rVV10 predicts that SnPbGe2Se4 (Pm, #6) (+2.25% biaxial strain in the (001) plane, indexed on the ordered cell) has a lattice constant a of 4.625 Å, a lattice constant b of 4.242 Å and a lattice constant c of 11.49 Å.
DFT-r2SCAN gives Ge2Si (Pm) a lattice constant a of 5.579 Å, a lattice constant b of 3.953 Å and a lattice constant c of 11.84 Å.
DFT-r2SCAN gives MgZrInC (P-6m2, #187) a lattice constant a of 3.380 Å and a lattice constant c of 14.87 Å.
DFT-PBEsol predicts that Zn substituting for In (site 2 of 2) in In2Ga3AlN6 (P3m1) (1 in 8) has a lattice constant a of 3.255 Å, a lattice constant c of 16.18 Å, a mean distance from the doped site to its 4 nearest neighbours of 1.997 Å and a change in volume per atom of -1.396 %.
DFT-r2SCAN gives Ga_Si (site 2 of 2) in kyanite (Al2SiO5) (1 out of 4) a lattice constant a of 5.606 Å, a lattice constant b of 7.173 Å, a lattice constant c of 7.930 Å, a mean distance from the doped site to its 4 nearest neighbours of 1.825 Å and a change in volume per atom of 2.158 %.
r2SCAN+D3(BJ) gives Cd_In (site 1 of 2) in γ-indium monoselenide (R3m, #160) (1 out of 14) a lattice constant a of 4.047 Å, a lattice constant c of 24.81 Å, a mean distance from the doped site to its 4 nearest neighbours of 2.683 Å and a change in volume per atom of -0.778 %.
r2SCAN+D3(BJ) gives F_O in α-tin monoxide (1 out of 16) a lattice constant a of 3.793 Å, a lattice constant c of 4.698 Å, a mean distance from the doped site to its 4 nearest neighbours of 2.369 Å and a change in volume per atom of -1.858 %.
DFT-PBEsol gives rock-salt AgBr (Fm-3m) a lattice constant a of 5.673 Å, a density of 6.832 g/cm³, a mean distance to the nearest neighbour of 2.836 Å and a mean distance from Br to its 6 nearest neighbours of 2.836 Å. In experiments on it, a = 5.767 Å (rock salt) and the density is 6.47 g/cm³ (single crystal, 293 K).
r2SCAN+D3(BJ) gives Sb4S3Se3 (P2_1/m, #11) a lattice constant a of 11.35 Å, a lattice constant b of 3.910 Å, a lattice constant c of 11.75 Å, a density of 5.223 g/cm³, a mean distance to the nearest neighbour of 2.564 Å and a β of the conventional cell of 90.77 °.
DFT-PBEsol predicts that VNbO4 (P-421m) has a lattice constant a of 4.680 Å, a lattice constant c of 5.892 Å, a density of 5.349 g/cm³, a mean distance to the nearest neighbour of 1.964 Å and a shortest distance between two atoms of 1.941 Å.
DFT-PBEsol predicts that MgCdZn4O5Cl (P1, #1) (near pair) has a lattice constant a of 6.466 Å, a lattice constant b of 6.459 Å, a lattice constant c of 9.133 Å and a shortest distance between the two Cl atoms of 3.291 Å.
DFT-PBEsol predicts that Ti_Nb (site 2 of 2) in Nb3Sb (P4_2/mmc, #131) (-1.6% equibiaxial strain parallel to (001), Ti doping level 8.33%) has a lattice constant a of 5.151 Å, a lattice constant c of 5.281 Å, a mean distance from the doped site to its 14 nearest neighbours of 3.007 Å and a change in volume per atom of -0.277 %.